At the r²SCAN level, hexagonal Sr2RuGa3(10-10) [P6_3/mmc, hexagonal] (film thickness 5.0 Å) shows a mean distance to the nearest neighbour of 2.775 Å, a distance between the film's outermost nuclei of 3.652 Å and a shortest distance between two atoms of 2.545 Å.